Calculated properties

| Crystal | Space group | System | Method | Vacuum work function [eV] | measured |
|---|---|---|---|---|---|
| (001)-oriented cubic SiP₂ surface | - | 11.4 Å thick film | DFT (PBE) | 4.98 | - |
| Pd | - | thin (001)-oriented layer, around 14 Å in thickness | DFT (PBE) | 5.11 | - |
| (010)-oriented Ni1 Pd1 Si2 surface | #11 | 10.1 Å thick film | DFT (PBE) | 4.68 | - |
| rock-salt HfN | Fm-3m | (001) surface, 9.1 Å film | DFT (PBEsol) | 2.26 | HfN (Fm-3m): work function 3.7 eV |